Computed values

Compound  Symmetry  Method  Result  experiment
A-type Y2O3  #164  r2SCAN  slope of Eg versus pressure 14.4 meV/GPa; theoretical band-gap deformation potential dE_g/d ln V -2.12 eV; bulk modulus of elasticity 147 GPa  Y2O3 (cubic, Ia-3): bulk modulus = 150 GPa
SnTeSe  #12  r²SCAN+rVV10  slope of Eg versus pressure -7.5 meV/GPa; theoretical band-gap deformation potential dE_g/d ln V 0.17 eV; theoretical volume deformation potential of the minimum direct band gap 0.17 eV; bulk modulus of elasticity 22.3 GPa  -
Al5C3N  P63/mmc  r2SCAN  slope of Eg versus pressure 0.2 meV/GPa; theoretical band-gap deformation potential dE_g/d ln V -0.04 eV; theoretical volume deformation potential of the minimum direct band gap 0.11 eV; bulk modulus of elasticity 180 GPa  -
CaYAgTeSe2  #63  r²SCAN+rVV10  slope of Eg versus pressure 3.4 meV/GPa; theoretical band-gap deformation potential dE_g/d ln V -0.15 eV; theoretical volume deformation potential of the minimum direct band gap -0.18 eV; bulk modulus of elasticity 43.3 GPa  -